Calculated properties

copper manganese telluride CuMn2Te4 (space group Fd-3m) by r2SCAN, from the optical spectrum → plasma energy of the free electrons 3.16 eV